ωB97M-V/SMD//B3LYP-D4 with no outer waters gives [Ni(NH2OH)(OH)(H2O)4]⁺ in aqueous solution (octahedral, triplet, ligand bound by 1 amine N, protonated at O on N; ligand, in any protonation state: hydroxylamine) a Wiberg bond order from Ni to the ligand's amine N of 0.23, a Wiberg bond order from Ni to hydroxide of 0.26, a lowest Wiberg bond order from Ni to water of 0.14 and a highest Wiberg bond order from Ni to water of 0.15.